1. methylated amorphous SiO₂ with 2.8 Si-CH₃/nm² and 1.4 OH/nm² (model of SiOCH), reaction O-H* + SiH(NMe2)3 → O-Si(NMe2)3* + H2 (SiH(NMe2)3 = tris(dimethylamino)silane), lateral cell area 1.45 nm², under 10 Pa of gas: transition-state theory on optB88-vdW//r2SCAN+rVV10 (remark: r2SCAN+rVV10 missed its lab check on sticking probabilities; one patch of a glass that a learned potential made; the slab may have a lower form; with estimated vibrations) base-10 logarithm of the per-site net rate in s⁻¹ at 150 °C, assuming no competing reactions -11.9, base-10 logarithm of the per-site net rate in s⁻¹ at 250 °C, assuming no competing reactions -10.3, base-10 logarithm of the per-site net rate in s⁻¹ at 350 °C, assuming no competing reactions -9.1, base-10 logarithm of the per-site net rate in s⁻¹ at 450 °C, assuming no competing reactions -8.3